{"compound": "Zn2SnO4 (P4122) with Ce on 6.25% of the Zn sites (1.5×10²¹ cm⁻³)", "system": "periodic array of neutral dopants, site beside 4 O, at the undoped r2SCAN lattice, site symmetry 2, no spin-orbit coupling", "method": "TASK on r2SCAN geometries", "remark": "not checked against measurements", "share of the conduction band edge on Ce [%]": 1.0, "spin splitting of the conduction band edge (minority minus majority) [eV]": 0.016}